Compound; Space group; System; Functional; Result
Al2NiCo2; R3m; -; PBEsol; mean atomic volume 11.4 Å³/atom
PtBa3O4; I4/mmm; biaxially strained by -1% in the (001) plane; LDA; calculated Eg 1.60 eV
AgCuTi4; P4/mmm; -; PBEsol; "basal-plane ρe-ph at 300 K 39.01 μΩ·cm; c-axis resistivity due to electron-phonon scattering at 300 K 34.59 μΩ·cm; electron-phonon coupling strength λ 0.339; conduction-electron mean free path at 300 K 5.168 nm"
NaCuSe; Cmcm; at 8 GPa; DD-PBE0; calculated minimum vertical band gap 2.881 eV